compound & symmetry & case & theory & remark & highest zone-center phonon [cm-1] & observed \\
\hline
orthorhombic SnCdPbTe₃ & Imm2 & - & PBEsol & without LO-TO splitting & 117 & - \\
NbZnI4 & C2/m & - & HSE06+D3(BJ) & without LO-TO splitting & 232 & - \\
tetragonal Al₂InAs₃ & I-4m2 & - & r2SCAN & without LO-TO splitting & 378 & - \\
hexagonal SnPtBa & P-6m2 & - & PBEsol & without LO-TO splitting & 171 & - \\
cubic MgTe & F-43m & [001]–[110] shear strain: +2.25% & r2SCAN & without LO-TO splitting & 239 & unstrained MgTe (phase not stated): zone-centre TO phonon = 235 cm⁻¹ (300 K, Raman spectroscopy) \\
phi-In₂Ag & I4/mcm & - & SevenNet-l3i5 (machine-learned potential) & without LO-TO splitting & 120 & - \\
rhombohedral Ge₈S₃Se₄Te & R3m & - & PBEsol & doubtful: it relaxed to a cell whose proportions differ from the given one's by over 8%; without LO-TO splitting & 247 & - \\
Al3N2P & I-4m2 & on the lattice of Ga3N2P & r2SCAN & without LO-TO splitting & 642 & - \\
hexagonal IrLiTe₂ & P6₃/mmc & - & MACE-MPA-0+D3(BJ) (machine-learned potential) & without LO-TO splitting & 181 & - \\
monoclinic BiCd₃ClI₂ & Pm & - & PBEsol & without LO-TO splitting & 194 & - \\
MgScInS4 & Imma & - & PET-OMAD-S (machine-learned potential) & without LO-TO splitting & 373 & - \\
tetragonal BiZnHf & I4/mmm & lattice parameters set to TiZnBi values & PBEsol & without LO-TO splitting & 198 & - \\